Calculated properties

MACE-MPA-0 (machine-learned potential) predicts that Ag<sub>2</sub>InAlSe<sub>4</sub> [Aem2] has a bulk modulus B<sub>0</sub> of 43 GPa. PBEsol gives Ti<sub>4</sub>CN<sub>3</sub> [Pm-3m] (remark: doubtful: it includes the strain energy of another functional's geometry) a ΔH<sub>f</sub> of -1.73 eV/atom. AM05 predicts that Sr2ZrSnO6 [P4/m] (+2% biaxial strain in the (001) plane) has a computed energy gap of 3.15 eV. PBE0@PBE predicts that WMo<sub>3</sub>S<sub>5</sub>Se<sub>3</sub> [Pm] (applied [010]–[001] shear of +4.5%) has a computed energy gap of 1.86 eV. PBE predicts that gamma-TiAl [P4/mmm] (remark: without LO-TO splitting) has a highest-frequency Γ mode without LO–TO splitting of 301 cm⁻¹. PBEsol gives Hf<sub>2</sub>Ta<sub>3</sub>V<sub>2</sub>C<sub>7</sub> [R3m] (+2.4% (0001) biaxial strain) a mean atomic volume of 11.0 Å³/atom. r²SCAN+D3(BJ) gives HgZnTe2 [P3m1] (remark: doubtful: it includes the strain energy of another functional's geometry) a ΔH<sub>f</sub> of -0.34 eV/atom. PBE+D3(BJ) gives MgCdPI [P3m1] (+0.5% (0001) biaxial strain) (remark: without LO-TO splitting) a highest-frequency Γ mode without LO–TO splitting of 398 cm⁻¹. SevenNet-l3i5 (machine-learned potential) predicts that Ce2RuAlO6 [P4/mmm] has a minimum optical phonon frequency ω<sub>min</sub> at the Γ point (imaginary modes negative) of -151.0 cm⁻¹. PET-OMat-S (machine-learned potential) predicts that Cd<sub>5</sub>S<sub>3</sub>Te<sub>2</sub> [R3m] has a ΔH<sub>f</sub> of -0.53 eV/atom. PET-OMat-S (machine-learned potential) predicts that RuCoPtSi<sub>6</sub> [Imm2] (remark: doubtful: it relaxed to a cell whose proportions differ from the given one's by over 8%) has a minimum optical phonon frequency ω<sub>min</sub> at the Γ point (imaginary modes negative) of 82.65 cm⁻¹. rVV10 predicts that In<sub>2</sub>As<sub>4</sub>N<sub>3</sub>Sb<sub>3</sub> [P3m1] has a ΔH<sub>f</sub> of 0.40 eV/atom. PBEsol gives Mg5Zn2O7 [C2/m] (+3% biaxial strain in the (100) plane, other dimensions held) an electron band mass of 0.26 m_e. PBE predicts that HfTaV4 [R-3m] (-4.5% biaxial strain in the (11-20) plane, other dimensions held) has an average nearest-neighbour interatomic distance of 2.573 Å, a minimum distance from V to its nearest neighbors of 2.422 Å and a longest V bond length in the first coordination shell of 2.993 Å. PBEsol predicts that MgZn<sub>7</sub>S<sub>6</sub>Se<sub>2</sub> [P3m1] (-1.5% (0001) biaxial strain) has an electron band mass of 0.16 m_e. PBEsol gives Rh<sub>6</sub>PbGe [P-6m2] a N(E) within ~0.2 eV of E<sub>F</sub> of 0.849 states/eV per atom.